Calculated properties

amorphous InGaZnO4 (cooled at 270 K/ps), 13 non-hydroxyl O atoms (those within 4 Å of the defect) at interstitial H (charge -1; as a hydroxyl; nearest metals Ga at 2.3 Å, Ga at 2.6 Å, In at 2.9 Å, Ga at 2.9 Å and Zn at 3.0 Å)
functional: DFT (r2SCAN)
remark: not checked against measurements; a learned potential made the glass; metals trap two of the electrons, and in HSE06 such forms are almost never as stable as charge +1; includes a lasting rearrangement of the glass; without the cell's charged background, about 0.2 eV higher per unit of positive charge
average initial-state O 1s core-level binding energy shift relative to the same atoms in the defect-free structure: -0.15 eV